DFT results

At the r2SCAN ΔSCF on r2SCAN+rVV10 geometries level, a surface Ti atom (bonded to 5 O, and to O of the adsorbate; 1.4 Å below the adsorbate-free surface's top heavy atom) beside the adsorbed product of the step O-TiF3* + H2O → O-TiF2(OH)* + HF (earlier: TiF4 binds at O-H and loses F as HF) on hydroxylated (001) surface of anatase TiO₂ with 4.7 terminal OH groups per nm² (surface coverage 0.78 nm⁻²) (remark: its lab check passed, but had no case like this; the real surface's full reconstruction is left out; its calibration, in a metal, may not carry over; the product may have lower forms; less sure for a transition metal in a compound) shows a binding energy Eb of the titanium 2p3/2 level with respect to the vacuum level of the surface without adsorbates (calibrated to one measured line) of 463.43 eV.
At the RPBE ΔSCF on r2SCAN+rVV10 geometries level, a surface Ti atom (bonded to 5 N, and to N of the adsorbate; 0.2 Å above the adsorbate-free surface's top heavy atom) beside the adsorbed product of the step Zr(NMe2)4 → Zr(NMe2)3* + NMe2* on bare TiN(100) surface (surface coverage 0.86 nm⁻²) (remark: its lab check passed, but had no case like this; the program warned about the relaxation's electronic state; its calibration, in a metal, may not carry over; the product may have lower forms) shows a Ti 2p3/2 binding energy (referenced to the Fermi level, calibrated to one measured line) of 455.19 eV.